Simulation summary

With PBEsol ΔSCF on r2SCAN+rVV10 geometries, we obtain for an N atom (in C2H6N; bonded to 2 C, and to 2 Pd of the surface) of the adsorbed product of the step Ti(NMe2)4 → Ti(NMe2)3* + NMe2* on uncovered (111) face of palladium (at a coverage of 0.95/nm²) (remark: not checked against measurements; the product may have lower forms) a core-level N 1s binding-energy shift (relative to N bonded to 2 C and Ti in gaseous Ti(NMe2)4, after adding the adsorbate-free surface's work function) of 0.52 eV.

With DFT-r2SCAN, we obtain for chlorine trapped by the boron vacancy in TaB$_2$ (space group #191) (Cl at a site neighboring 1 B) (remark: the real crystal is probably full of vacancies, unlike this ideal one) a shortest Cl-B distance of 1.72 Å and a distance of Cl from the nearest ideal B site (a vacated one) of 0.68 Å.

With r2SCAN+rVV10, we obtain for WZ Zn$_{0.67}$Mg$_{0.33}$O(0001) between (0001)-oriented zirconium plates with no voltage across them (8 cation planes, zigzag-ordered minority cations, hcp Zr matched to film, monodomain, layers counted from the P-tail interface) (remark: not checked against measurements; an interface reacted) a density of states at the Fermi level in cation plane 7 of 0.024 per eV per cation and a density of states at the Fermi level in cation plane 8 of 0.057 per eV per cation.

With r2SCAN with HSE06 band edges, we obtain for manganese at the germanium position in tetragonal GeO$_2$ (remark: this method missed its lab check on levels) a zero phonon line (hole capture at charge -1) of 3.20 eV, a relaxation energy (hole capture at charge -1) of 0.96 eV, a mean phonon energy (hole capture at charge -1) of 88 meV, a lower bound on the Huang Rhys factor (hole capture at charge -1) of 10.9, a classical barrier to nonradiative capture (hole capture at charge -1) of 1.32 eV and an emission width at 300 K (hole capture at charge -1) of 0.71 eV.

With rev-vdW-DF2, we obtain for Pt(CH$_2$CHCH$_2$)(CH$_2$CHCH)* dissociation into Pt(CH$_2$CHCH$_2$)* and CH$_2$CHCH* on Pt(111) (remark: this method missed its lab check) an activation barrier from the adsorbed reactant of 0.34 eV.

Calculations on Rh on Al's site in α-Al2O3 (space group R-3c) (charge +1, spin 1/2, about C1 symmetry, nucleus: O with 3 Al at 1.86 to 2.01 Å and 1 Rh at 1.95 Å, 1.95 Å from the atom with the most spin) with PBEsol on HSE06 geometries yield an isotropic ¹⁷O hyperfine coupling a of -4.49 MHz, an axial ¹⁷O hyperfine coupling b (A∥ = a + 2b) of -12.6 MHz, a quadrupole coupling eQVzz/h of ¹⁷O of -4.42 MHz and a net spin on the atom (in its Voronoi cell) of 0.074 electrons.

Calculations on a substitutional cadmium impurity in diamond (C) (charge -1, spin 1/2, about C3v symmetry, nucleus: C with 4 C at 1.49 to 1.56 Å, 1.49 Å from the atom with the most spin, mean of 3 alike) with DFT-HSE06 yield an isotropic ¹³C hyperfine coupling a of -19.8 MHz, an axial ¹³C hyperfine coupling b (A∥ = a + 2b) of 1.01 MHz, a net spin on the atom (in its Voronoi cell) of -0.002 electrons, a net s spin on the atom (in its PAW sphere) of -0.003 electrons and a net p spin on the atom (in its PAW sphere) of -0.010 electrons.

With PBEsol on HSE06 geometries, we obtain for a fluorine–nitrogen defect pair (F$_{\mathrm{O}}$–N$_{\mathrm{O}}$) in hexagonal La$_2$O$_3$ (charge -1, spin 1/2, on the O site with 6 La at a mean 2.73 Å and the O site with 4 La at a mean 2.39 Å, about Cs symmetry, nucleus: La with 7 O at 2.31 to 2.77 Å, 3.96 Å from the atom with the most spin) (remark: hardly checked against measurements for such a metal; this charge is never the stable one; the defect's images may have set the spin's place; the orbital term is left out, and may be large; the isotropic part lacks core polarization) an isotropic ¹³⁹La hyperfine coupling a of 14.5 MHz and an axial ¹³⁹La hyperfine coupling b (A∥ = a + 2b) of 0.37 MHz.

Calculations on interstitial H near the interface of amorphous Al2O3 on SnO(001) (5.3 Å into the SnO from interface 2, bonded to 1 O at charge +1, bonded to 2 Sn at charge -1) with TASK (remark: one site in one model; the same calculation in HSE06 missed its lab check) yield a transition level above valence band of SnO (+1/-1) of 0.37 eV.

With rev-vdW-DF2, we obtain for CH$_3$CHOH on the (0001) surface of ruthenium precovered with 2.0 CH$_2$CHCHCH$_2$ species per nm² (surface cell area 1.02 nm²) a net Bader charge on the adsorbate of -0.27 e, a work function change on adsorption of -0.18 eV and a highest harmonic wavenumber of the adsorbate of 3498 cm-1.

Calculations on migration of the boron interstitial in TaSi$_2$ (space group #180) (highest-energy TS for 3D migration, B coordination: 1 Si + 1 Ta) with DFT-r2SCAN yield a shortest B-Si distance of 1.81 Å, a shortest B-Ta distance of 1.99 Å, a distance of B from the nearest ideal Si site of 1.17 Å and a length of B's hop of 3.24 Å.

Calculations on an O atom (bonded to 2 Ga and 1 Zn; 3.25 Å from the defect) at an O vacancy (charge 0; the missing O was bonded to 2 Ga and 1 Zn; nearest metals Ga at 1.4 Å, Zn at 1.8 Å, Ga at 2.0 Å, Zn at 3.1 Å and Zn at 3.2 Å) in amorphous Ga-Zn oxide (Ga:Zn = 1:1) with DFT-r2SCAN (remark: not checked against measurements; a learned potential made the glass; with the core hole its sign may differ) yield an initial-state O 1s binding-energy shift (relative to its element's mean in the defect-free film) of -0.64 eV and an initial-state O 1s binding-energy shift (relative to the same atom without the defect) of 0.06 eV.

Calculations on the aqueous-phase substitution reaction [Au(C$_2$H$_3$N$_3$)(H$_2$O)]⁺ + C$_2$H$_3$N$_3$ → [Au(C$_2$H$_3$N$_3$)$_2$]⁺ + H$_2$O (ligand, in any protonation state: 1,2,4-triazole) with r2SCAN-D4/SMD//B3LYP-D4 with no outer waters (remark: the same calculation in ωB97M-V/SMD missed its lab check; the method's mean absolute error on like measurements is 10.1 log units) yield a log10 of the binding constant at 25 °C of 8.7.

With DFT-r2SCAN, we obtain for O migration by the interstitial mechanism in V2AlC (space group P63/mmc) (at the highest saddle for diffusion within the (001) plane, O next to 2 Al and 1 V) (remark: rough, from a coarse k-mesh) a relaxation volume of 6.7 Å³.

With PBEsol on HSE06 geometries, we obtain for a silver–nitrogen defect pair (Ag$_{\mathrm{Zn}}$–N$_{\mathrm{O}}$) in ZnO (charge +1, spin 1/2, about Cs symmetry, nucleus: Zn with 3 O at 1.94 to 1.96 Å, 3.09 Å from the atom with the most spin, mean of 2 alike) (remark: this charge is never the stable one; the ground state is unsure) a quadrupole coupling eQVzz/h of ⁶⁷Zn of 27.7 MHz and a net spin on the atom (in its Voronoi cell) of -0.022 electrons.

With DFT-r2SCAN, we obtain for Ge on Zr's site next to La on Zr's site in monoclinic ZrO2 (space group P21/c) (charge -1, atom: Ge with 6 O at 1.83 to 2.04 Å, part of the defect) a Bader charge of Ge (ground state) of 2.49 e.

Calculations on an In atom (bonded to 6 O at 2.10 to 2.48 Å) in amorphous indium-gallium oxide (1:2 In:Ga) (sample 7, generated by quenching, no defect introduced) with HSE06 on r2SCAN geometries (remark: such values missed their lab check, which had only other elements; a learned potential made the glass) yield a quadrupole coupling C_Q of ¹¹⁵In of 357 MHz.

Calculations on the reaction Pb (adatom) + Si (top layer) → Pb (top layer) + Si (adatom) (incorporation of an adatom) on clean silicon (001) 2×1 surface under an equibiaxial in-plane strain of −3.0% (2.22 nm² surface cell) with r2SCAN+rVV10 (remark: not checked against measurements) yield an incorporation energy (negative if favourable) of 0.42 eV.

Calculations on SiH3SiHSiH3 adsorbed on Si-terminated IrSi(011) (axes b < a < c) precovered with 5.1 F per nm² (1.57 nm² cell) with rev-vdW-DF2 (remark: a bond is so stretched that an adsorbate may be little more than its pieces; an adsorbed state may be short-lived) yield a net Bader charge on the adsorbate of 1.06 e, a work function change on adsorption of -0.70 eV and a highest harmonic wavenumber of the adsorbate of 2193 cm-1.

With TASK on r2SCAN geometries, we obtain for heavily doped GaP (F-43m) with 3.12% substitution of Ga by Be ([Be] = 7.7×10²⁰ cm⁻³) (periodically doped with neutral impurities, r2SCAN cell parameters from before doping, excluding SOC) (remark: not checked against measurements) a Fermi level below the valence band edge of 0.225 eV and a Fermi level below the conduction band edge of 2.589 eV.

With DFT-HSE06, we obtain for C on Si's site next to Mg on Si's site in beta-Si3N4 (space group P63/m) (in its lowest form at each charge) (remark: the supercell may bias an open shell's anisotropy; not checked against measurements) a transition level above the valence band top at a hydrostatic volume change of -1.5% (0/-1) of 2.114 eV, a transition level above the valence band top at a hydrostatic volume change of +1.5% (0/-1) of 1.980 eV, a transition level above the valence band top at -2% biaxial strain in the (001) plane (0/-1) of 2.074 eV, a transition level above the valence band top at +2% biaxial strain in the (001) plane (0/-1) of 2.065 eV, a transition level above the valence band top at -1% strain under uniaxial stress along [100] in the most favourable orientation (0/-1) of 2.061 eV and a transition level above the valence band top at +1% strain under uniaxial stress along [100] in the most favourable orientation (0/-1) of 2.063 eV.

With RPBE, we obtain for S diffusion in fcc Au (bulk) (remark: the same calculation in r2SCAN missed its lab check) a migration barrier of the pair of substitutional S and a vacancy on Au sites of 0.40 eV and a migration barrier of the S interstitial or interstitialcy of 0.32 eV.

Calculations on an In atom (bonded to 6 O at 2.04 to 2.47 Å) in amorphous indium-zinc oxide (5:1 In:Zn) (sample 6, generated by quenching, no defect introduced) with HSE06 on r2SCAN geometries (remark: such values missed their lab check, which had only other elements; a learned potential made the glass) yield a quadrupole coupling C_Q of ¹¹⁵In of -233 MHz.

With r2SCAN+rVV10//rev-vdW-DF2, we obtain for cleavage of the ring–SiH bond in cyclo[C(CH$_3$)(SiH)CHCHCHCH]*, giving (MeCp)* and SiH*, on the (210) face of HfSi terminated by Si (axes b < c < a) (remark: the same calculation in rev-vdW-DF2 missed its lab check) an activation barrier from the adsorbed reactant of 0.65 eV.

With PBE0-D3(BJ)//ωB97X-D3(BJ), we obtain for the gas-phase formation of TaBrCl$_4$ and HCl from TaCl$_5$ and HBr by protonolysis (remark: the same calculation in ωB97M-V missed its lab check on transition metals' reaction enthalpies) a reaction enthalpy at 298 K of 0.8 kJ/mol.

With r2SCAN+rVV10, we obtain for MgCp2 adsorbed on a free monolayer of h-BN (associative (non-dissociative) adsorption at 0.74 nm⁻²) a net Bader charge on the adsorbate of 0.02 e and a vacuum level shift on adsorption of -0.07 eV.

Calculations on an O atom (bonded to 1 In and 3 Zn; 2.89 Å from the defect) at an O vacancy (charge +2; the missing O was bonded to 1 In and 3 Zn; nearest metals Zn at 2.3 Å, In at 2.4 Å, Zn at 2.8 Å, Zn at 2.9 Å and Zn at 3.0 Å) in amorphous indium-zinc oxide (1:2 In:Zn) with DFT-r2SCAN (remark: not checked against measurements; a learned potential made the glass; without the cell's charged background, about 0.2 eV higher per unit of positive charge; with the core hole its sign may differ) yield an initial-state O 1s binding-energy shift (relative to its element's mean in the defect-free film) of 0.72 eV and an initial-state O 1s binding-energy shift (relative to the same atom without the defect) of 0.52 eV.

With DFT-r2SCAN, we obtain for an O atom (bonded to 2 Ga and 1 Zn at 1.87 to 1.96 Å) in amorphous In-Ga-Zn oxide (In:Ga:Zn = 1:2:1) (defect-free, quenched sample 7) (remark: such values missed their lab check; a learned potential made the glass; the sign means little, as η is near 1) a quadrupole coupling C_Q of ¹⁷O of 5.18 MHz and a field-gradient asymmetry η of 0.93.

With DFT-r2SCAN, we obtain for Pd on Cu's site in amorphous Cu50Zr50 (mean over sites) (remark: not checked against measurements; a learned potential made the glass; some hops end in hardly any well; sites were chosen for an easy hop of the host's atom) a barrier to hop into a neighbouring Cu vacancy of 0.76 eV.

With HISS, we obtain for (V_N + O) near the interface of polar-oriented GaN with overlying Si$_3$N$_4$ (d = 1.4 Å into GaN, interface 1: Ga-polar GaN(0001)/Si$_3$N$_4$) (remark: one site in one model; not checked against measurements) a passivation reaction energy (negative if exothermic) exchanging atoms with O2 molecules (Fermi level at mid-gap of GaN) of -5.55 eV and a passivation reaction energy (negative if exothermic) from H2O, releasing H2 (Fermi level at mid-gap of GaN) of -2.79 eV.

With HISS, we obtain for the Al-for-Si substitution in the near-interface region of SiO$_2$ on polar-oriented 4H-SiC (1.3 Å into the amorphous SiO2 from interface 2, the C face, (000-1), of 4H-SiC against SiO2, at a site bonded to 1 C + 3 O) (remark: one site in one model; shallow levels aren't counted) a stable charge with the Fermi level at the VBM of 4H-SiC of 1 e and a stable charge with the Fermi level at the CBM of 4H-SiC of -1 e.

Calculations on the reaction SiH4* → SiH3* + H* on Si-terminated PtSi(011) (axes b < a < c) precovered with 17.7 Pt per nm² (1.58 nm² cell) with RPBE//rev-vdW-DF2 (remark: a bond is so stretched that an adsorbate may be little more than its pieces; the saddle has no imaginary mode on a rigid slab) yield a reverse activation barrier from the separately adsorbed products of 1.82 eV.